Computed values

When the recoil ejection of H from the surface of initially bare Si(100), with buckled dimers (p(2×2)), then modified (added H: 3.4 per nm²) (kick along the outward normal to the H atom, which has 1 H-Si bond to the surface and is outermost, 1.18 nm² cell at 0 K) is calculated with r2SCAN molecular dynamics (remark: not checked against measurements), the estimated final outward KE of ejected H following a recoil of 3.7 eV is 0.09 eV and the estimated final outward KE of ejected H following a recoil of 5.2 eV is 1.64 eV.